DFT results

ordered GaAs0.75P0.25 (No. 215) | PBE+D3(BJ) | maximum zone-centre vibrational frequency of the computational cell 346.4 1/cm | enthalpy of mixing ΔH_mix from the F-43m end members GaAs and GaP 5.434 meV/atom